Calculated properties

amorphous SiO₂ slab bearing 4.1 OH per square nanometer of surface, band of the symmetric C-H stretch of CH3 bonded to C (3 modes per cell) at the reacting site before the step O-H* + O-Hf(NEtMe)3* → (O)2Hf(NEtMe)2* + HNEtMe (earlier: Hf(NEtMe)4 binds at O-H and loses NEtMe as HNEtMe), computational cell 1.5 nm² in area by DFT (PBEsol) (remark: not checked against measurements; one small patch, and a learned potential made the glass; rough, from few k-points) -> IR intensity per cell summed over both in-plane directions 150 km/mol
Si(001)-(2×1):H surface (termination intact outside the sites involved), band of the Sn-Si stretch of SiH2 bonded to Cl and Sn (one mode per cell) at the reacting site after the step SiH2Cl2(g) → SiH2Cl* + Cl* (at the two atoms of one dimer (bare Si and bare Sn)), computational cell 2.4 nm² in area by DFT (PBEsol) (remark: not checked against measurements; the product may have lower forms) -> I_IR per cell (E ⊥ surface) 0.0 km/mol